Simulation summary

| Crystal | Case | Method | Remark | Result |
|---|---|---|---|---|
| interstitial F at the Al₃Sc(111)/N-terminated WC-type TaN(0001) interface | 0.87 nm² of interface per solute atom, surface cell ratio 1:4, relative rotation 0°, residual TaN strain -1.6% / -1.6% | DFT-r2SCAN | this method missed its lab check; an idealized interface, with no sites tried inside the TaN; the fracture surfaces are metastable; the conductor would break within itself first | Δ(2γ_int) per solute atom in the Rice-Wang model, solute on the TaN fracture surface (negative = embrittling) -2.31 eV; areal change in work of separation caused by the solute (negative if embrittling), solute on the TaN fracture surface -0.43 J m⁻² |
| Ru substituting for Al at the coincidence interface of Al-terminated θ-CuAl2(001) with Ti(0001) | areal solute density 1/1.08 nm⁻², commensurate 3:15 surface cells, θ = 15°, ε(Ti) = 0.1%, -3.6% | DFT-r2SCAN | this method missed its lab check; an idealized interface, with no sites tried inside the Ti; the partner has distorted; the host has moments that may be an artifact; the interface was relaxed in a higher electronic state; the conductor would break within itself first; the fracture surfaces are metastable | Rice-Wang change in cleavage work per impurity atom (negative when embrittling), impurity left on the Ti side of the cleaved interface 1.24 eV; ΔW_sep per unit area, solute staying with the Ti slab on separation 0.18 J m⁻² |
| W substituting for Ru at the coincidence interface of RuAl(110) with N-terminated TiN(111) | one solute atom per 1.64 nm², matched at 13:21 surface cells, rotated by 11.3°, TiN strained by 1.7% and -1.2% | RPBE | the same calculation in r2SCAN missed its lab check; an idealized interface, with no sites tried inside the TiN | Δ(2γ_int) per solute atom in the Rice-Wang model, solute on the TiN fracture surface (negative = embrittling) -0.03 eV |
| Ti at the coincidence interface of Mo(110) with two sheets of graphene | one solute atom per 1.12 nm², matched at 16:22 surface cells, rotated by 6.2°, graphene strained by -0.1% and -2.6% | rev-vdW-DF2 | the same calculation in r2SCAN missed its lab check; an idealized interface, with no sites tried inside the graphene | strengthening/embrittling energy per solute atom in the Rice-Wang model (solute on the cleaved graphene face, embrittling when negative) 5.07 eV |
| Ca segregated at the Σ9 (114)[1-10] symmetric tilt grain boundary in bcc Mo | 1 solute atom per 0.84 nm² | DFT-r2SCAN | only its sign was checked against measurements | ΔW_sep per solute atom (Rice-Wang), solute at the most stable site of either fracture surface, negative for embrittlement -1.94 eV; areal change in separation energy caused by the solute, for the most favorable site on either fracture surface -0.37 J m⁻² |
| gallium at the coincidence-lattice interface of copper (111) with the nitrogen-terminated (0001) face of WC-type TaN | 0.66 nm² of interface per solute atom, surface cell ratio 4:3, relative rotation 30°, residual TaN strain -0.6% / -0.6% | DFT-r2SCAN | this method missed its lab check; an idealized interface, with no sites tried inside the TaN; the fracture surfaces are metastable | Rice-Wang change in cleavage work per impurity atom (negative when embrittling), impurity left on the Cu side of the cleaved interface -0.44 eV; ΔW_sep per unit area, solute staying with the Cu slab on separation -0.11 J m⁻² |
| Ge segregated to the coincidence interface between Mo(110) and Ru(0001) | areal solute density 1/1.05 nm⁻², commensurate 15:16 surface cells, θ = 24.7°, ε(Ru) = 3%, 0.9% | RPBE | the same calculation in r2SCAN missed its lab check; an idealized interface, with no sites tried inside the Ru | Rice-Wang change in cleavage work per impurity atom (negative when embrittling), impurity left on the Ru side of the cleaved interface -0.64 eV |
| Ti at the coincidence interface of Cu(111) with Mo(110) | one solute atom per 1.11 nm², matched at 10:8 surface cells, rotated by 5.3°, Mo strained by 0.3% and -1.7% | RPBE | the same calculation in r2SCAN missed its lab check; an idealized interface, with no sites tried inside the Mo; the conductor would break within itself first | Rice-Wang change in cleavage work per impurity atom (negative when embrittling), impurity left on the Mo side of the cleaved interface 0.72 eV |
| Mg occupying an interfacial Si site in the coincidence-matched Si-terminated CoSi₂(111)/N-terminated WC-type TaN(0001) heterostructure | 0.86 nm² of interface per solute atom, surface cell ratio 7:12, relative rotation 10.9°, residual TaN strain -2.2% / -2.2% | DFT-r2SCAN | this method missed its lab check; an idealized interface, with no sites tried inside the TaN; a lower structure may exist; the clean interface may be only metastable; the conductor would break within itself first; the fracture surfaces are metastable | Δ(2γ_int) per solute atom in the Rice-Wang model, solute on the CoSi₂ fracture surface (negative = embrittling) 0.29 eV; areal change in work of separation caused by the solute (negative if embrittling), solute on the CoSi₂ fracture surface 0.05 J m⁻² |
| Si replacing Ti at the Σ5 [001] tilt boundary with symmetric (310) boundary planes in NaCl-structure TiN | 1 solute atom per 0.57 nm² | RPBE | not checked against measurements | ΔW_sep per solute atom (Rice-Wang), solute at the most stable site of either fracture surface, negative for embrittlement -0.77 eV |
| P replacing Ti at the Ta-terminated WC-type TaN(0001)/C54 TiSi₂(001) coincidence interface | 1 solute per 1.38 nm², 7:19 surface-cell coincidence, twist 4.2°, TaN strain -1.2% and -1.8%, axes set so that a < b < c | DFT-r2SCAN | this method missed its lab check; an idealized interface, with no sites tried inside the TaN; the host has moments that may be an artifact; may depend strongly on the coverage; the conductor would break within itself first | Δ(2γ_int) per solute atom in the Rice-Wang model, solute on the TaN fracture surface (negative = embrittling) -2.23 eV; areal change in work of separation caused by the solute (negative if embrittling), solute on the TaN fracture surface -0.26 J m⁻² |
| Mo at the Σ3 (111)[1-10] symmetric tilt grain boundary of bcc W | 1 solute atom per 0.70 nm² | DFT-r2SCAN | only its sign was checked against measurements | ΔW_sep per solute atom (Rice-Wang), solute at the most stable site of either fracture surface, negative for embrittlement -0.31 eV; areal change in separation energy caused by the solute, for the most favorable site on either fracture surface -0.07 J m⁻² |
| Mg at the fcc Rh Σ7 (321)[-111] symmetric tilt GB | 1 solute atom per 0.81 nm² | DFT-r2SCAN | only its sign was checked against measurements; the host has moments that may be an artifact | effect of solute on work of separation, per solute atom, Rice-Wang (positive = cohesion-enhancing, negative = embrittling), without solute rearrangement to other surface sites -0.22 eV; change in work of separation per unit area (solute left in its as-cleaved position) -0.04 J m⁻² |
| interstitial boron at the metastable variant of the coincidence interface of θ-phase CuAl₂(001) with Al termination and TaN(0001) with the WC structure and N termination | 1.08 nm² of interface per solute atom, surface cell ratio 3:15, relative rotation 15°, residual TaN strain 0.1% / -3.7% | DFT-PBEsol | the same calculation in r2SCAN missed its lab check; an idealized interface, with no sites tried inside the TaN; the clean interface may be only metastable; a lower structure may exist; the fracture surfaces are metastable; the conductor would break within itself first | Δ(2γ_int) per solute atom in the Rice-Wang model, solute on the CuAl₂ fracture surface (negative = embrittling) -0.10 eV |
| interfacial Si at coincident Cu(001)/TiN(001) | 0.83 nm² of interface per solute atom, surface cell ratio 13:9, relative rotation 33.7°, residual TiN strain 1.5% / 1.5% | RPBE | the same calculation in r2SCAN missed its lab check; an idealized interface, with no sites tried inside the TiN | Δ(2γ_int) per solute atom in the Rice-Wang model, solute on the TiN fracture surface (negative = embrittling) 1.22 eV |
| Ag at the coincidence interface between Ru(0001) and bcc Ta(110) | areal solute density 1/0.76 nm⁻², commensurate 6:5 surface cells, θ = 19.5°, ε(Ta) = 0.2%, -1.8% | RPBE | the same calculation in r2SCAN missed its lab check; an idealized interface, with no sites tried inside the Ta; the conductor would break within itself first | Rice-Wang change in cleavage work per impurity atom (negative when embrittling), impurity left on the Ru side of the cleaved interface -1.48 eV |
| RuAl (CsCl prototype), Σ3 (111)[1-10] symmetric tilt grain boundary, Mg on Al site | 1 solute atom per 0.62 nm² | DFT-PBEsol | not checked against measurements; the fracture surfaces are metastable | ΔW_sep per solute atom (Rice-Wang), solute at the most stable site of either fracture surface, negative for embrittlement -0.53 eV |
| hydrogen at the coincidence-lattice interface of iridium (111) with the nitrogen-terminated (0001) face of WC-type TaN | 1.02 nm² of interface per solute atom, surface cell ratio 16:13, relative rotation 13.9°, residual TaN strain 2.7% / 2.7% | DFT-r2SCAN | this method missed its lab check; an idealized interface, with no sites tried inside the TaN; the fracture surfaces are metastable | Δ(2γ_int) per solute atom in the Rice-Wang model, solute on the TaN fracture surface (negative = embrittling) -0.86 eV; areal change in work of separation caused by the solute (negative if embrittling), solute on the TaN fracture surface -0.13 J m⁻² |
| substitutional Mg on the Si site at the Si-terminated CoSi₂(111)/β-Si₃N₄(0001) coincidence interface | 0.49 nm² of interface per solute atom, surface cell ratio 4:1, relative rotation 0°, residual Si₃N₄ strain -1.2% / -1.2% | DFT-PBEsol | the same calculation in r2SCAN missed its lab check; an idealized interface, with no sites tried inside the Si3N4; depends on the coverage, as the cell is narrow; the fracture surfaces are metastable; includes a transfer of charge that parted faces wouldn't have | Δ(2γ_int) per solute atom in the Rice-Wang model, solute on the Si₃N₄ fracture surface (negative = embrittling) -0.95 eV |
| Si-site B at the commensurate tetragonal WSi₂(110)/TiN(111) heterointerface, N-terminated on the TiN side | 0.71 nm² of interface per solute atom, surface cell ratio 4:9, relative rotation 0.2°, residual TiN strain 1.2% / 0.4% | RPBE | the same calculation in r2SCAN missed its lab check; an idealized interface, with no sites tried inside the TiN; the fracture surfaces are metastable | Δ(2γ_int) per solute atom in the Rice-Wang model, solute on the TiN fracture surface (negative = embrittling) -0.37 eV |
| Mg substituting for W at the (211) twin boundary in C11b WSi₂ | 1 solute atom per 0.85 nm² | DFT-r2SCAN | not checked against measurements | ΔW_sep per solute atom (Rice-Wang), solute at the most stable site of either fracture surface, negative for embrittlement -2.04 eV; areal change in separation energy caused by the solute, for the most favorable site on either fracture surface -0.38 J m⁻²; fracture-surface segregation energy, lowest over the sites of both surfaces, relative to substitutional solute in bulk WSi₂ (negative = attractive) -3.18 eV |
| Cr at the [1-100](11-24) STGB in hcp Ru (tilt axis [1-100], boundary plane (11-24)) | 1 solute atom per 0.65 nm² | RPBE | only its sign in r2SCAN was checked against measurements | ΔW_sep per solute atom (Rice-Wang), solute at the most stable site of either fracture surface, negative for embrittlement 0.02 eV |
| Si at the fcc Al Σ5 (210)[001] symmetric tilt GB | 1 solute atom per 0.89 nm² | RPBE | only its sign in r2SCAN was checked against measurements | ΔW_sep per solute atom (Rice-Wang), solute at the most stable site of either fracture surface, negative for embrittlement -0.20 eV |
| NiAl (CsCl prototype), Σ3 (111)[1-10] symmetric tilt grain boundary, Sn on Al site | 1 solute atom per 0.57 nm² | DFT-PBEsol | not checked against measurements; the fracture surfaces are metastable | ΔW_sep per solute atom (Rice-Wang), solute at the most stable site of either fracture surface, negative for embrittlement -1.20 eV |